When the (1 0 -2) face of Pd2ZnSi in P2_1 (slab: large) is calculated with RPBE, the adsorption energy of OH by RPBE is -0.40 eV, the adsorption energy of COOH by RPBE is -0.25 eV and the adsorption energy of OH less that of COOH by RPBE is -0.15 eV.
We ran RPBE on the (0 0 1) face of Ca8Ni3Au5 in Cmm2 and found that its adsorption energy of OH by RPBE is -1.35 eV.
We ran RPBE on the (10-10) face of PdO2 in P6_3mc and found that its adsorption energy of OH by RPBE is 1.14 eV, its adsorption energy of OOH by RPBE is 4.33 eV and its adsorption energy of OH less that of OOH by RPBE is -3.19 eV.
When the (001) surface of Mg29Hf6BiN4 in P2/m is calculated with RPBE, the adsorption energy of OH by RPBE is -1.37 eV, the adsorption energy of Cl by RPBE is -1.71 eV and the adsorption energy of Cl less that of OH by RPBE is -0.34 eV.
When the (1 0 0) face of Ba4Rh6O19 in I23 (slab: large) is calculated with RPBE, the adsorption energy of OH by RPBE is 0.53 eV, the adsorption energy of OOH by RPBE is 3.87 eV and the adsorption energy of OH less that of OOH by RPBE is -3.33 eV.
When the (0001) face of Ni3Sn-type UPt3 is calculated with RPBE, the adsorption energy of OH by RPBE is -0.98 eV.
When the (0 0 1) face of Cs7Pd12S16 in Pmm2 (slab: large) is calculated with RPBE (remark: relaxed again to a c axis 10% longer than its try's), the adsorption energy of OH by RPBE is 1.42 eV, the adsorption energy of OOH by RPBE is 4.48 eV and the adsorption energy of OH less that of OOH by RPBE is -3.06 eV.
We ran RPBE on the (0 0 1) face of Pb2MgZn7Sn2O8 in P1 (remark: relaxed again to a volume 11% larger than its try's) and found that its adsorption energy of OH by RPBE is 0.37 eV.
When the (0 1 2) face of Mn4Rh6O19 in P-1 (slab: large) is calculated with RPBE, the adsorption energy of OH by RPBE is 0.52 eV, the adsorption energy of OOH by RPBE is 3.46 eV and the adsorption energy of OH less that of OOH by RPBE is -2.94 eV.
We ran RPBE on the (1 1 0) face of filled skutterudite KRu4Sb12 (slab: large) and found that its adsorption energy of OH by RPBE is -0.11 eV, its adsorption energy of OOH by RPBE is 3.54 eV and its adsorption energy of OH less that of OOH by RPBE is -3.65 eV.
We ran RPBE on Pd5Se2 in C2/c (remark: +0.80 eV on another face) and found that its adsorption energy of OH by RPBE is 1.31 eV.
When the (1 0 0) face of CuHf4S8 in F-43m is calculated with RPBE, the adsorption energy of OH by RPBE is -0.97 eV.
We ran RPBE on the (10-14) face of calcite-type CrBO3 (slab: large) and found that its adsorption energy of OH by RPBE is 0.51 eV.
We ran RPBE on the (0 0 1) face of K5BaPd9Se12 in Fmm2 (slab: large) (remark: relaxed again to a volume 12% larger than its try's) and found that its adsorption energy of OH by RPBE is 1.32 eV.
When the (0001) face of Mg2PtGa in P6_3/mmc is calculated with RPBE, the adsorption energy of OH by RPBE is -1.07 eV, the adsorption energy of H2O by RPBE is -0.60 eV and the adsorption energy of OH less that of H2O by RPBE is -0.47 eV.
When the (0001) face of Y2ZnSbBr in R-3m (slab: large) is calculated with RPBE, the adsorption energy of OH by RPBE is -0.83 eV, the adsorption energy of OOH by RPBE is 3.25 eV and the adsorption energy of OH less that of OOH by RPBE is -4.08 eV.
When the (0001) face of Ni3Ga3Ge2 in R3m is calculated with RPBE, the adsorption energy of OH by RPBE is 0.12 eV, the adsorption energy of H2O by RPBE is -0.04 eV and the adsorption energy of OH less that of H2O by RPBE is 0.15 eV.
We ran RPBE on the (1 1 0) face of Ni4SnSb12 in Im-3 and found that its adsorption energy of OH by RPBE is 0.31 eV, its adsorption energy of OOH by RPBE is 3.73 eV and its adsorption energy of OH less that of OOH by RPBE is -3.43 eV.
When the (10-10) face of CuBe7Zn4 in P-3m1 is calculated with RPBE, the adsorption energy of OH by RPBE is -1.30 eV, the adsorption energy of Cl by RPBE is -1.28 eV and the adsorption energy of Cl less that of OH by RPBE is 0.02 eV.
We ran RPBE on the (1 0 0) face of milotaite (PdSbSe) and found that its adsorption energy of OH by RPBE is 0.36 eV.
We ran RPBE on the (0001) face of Sr4Ag3As3I2 in R3m (slab: large) and found that its adsorption energy of OH by RPBE is -0.08 eV, its adsorption energy of OOH by RPBE is 3.81 eV and its adsorption energy of OH less that of OOH by RPBE is -3.89 eV.